Simulation summary

N on O's site in amorphous InGaZnO4 (cooled at 3 K/ps), at an O site originally bonded to In at 2.06 Å, In at 2.09 Å, In at 2.10 Å
functional: DFT (r2SCAN)
remark: a learned potential made the glass; not checked against measurements, and a related check on crystals missed; one site in one model
reaction energy of filling the O vacancy (negative if favourable) (from ½N2, charge 0 when empty and -1 when filled, Fermi level at the conduction band minimum): 0.90 eV
reaction energy of filling the O vacancy (negative if favourable) (from ½N2, charge +2 when empty and -1 when filled, Fermi level at the conduction band minimum): 0.58 eV

F_O defect in a-In-Ga-O (In/Ga = 3/1), oxygen site, original nearest neighbors: Ga 1.95 Å, In 2.14 Å, In 2.26 Å, In 2.45 Å
functional: DD-PBE0
remark: a learned potential made the glass; not checked against measurements; one site in one model
reaction energy of filling the O vacancy (negative if favourable) (from ½F2, charge 0 when empty and +1 when filled, Fermi level at the conduction band minimum): -4.41 eV
reaction energy of filling the O vacancy (negative if favourable) (from ½F2, charge +2 when empty and +1 when filled, Fermi level at the conduction band minimum): -4.62 eV